Compound, Symmetry, Theory, Reflectance (λ = 450 nm) [%], Reflectance (λ = 550 nm) [%], Reflectance (λ = 633 nm) [%], Reflectance (λ = 650 nm) [%]
ZnRh₅Y₂B₂, "P4/mbm, no. 127", r²SCAN, 46, 49, 51, 51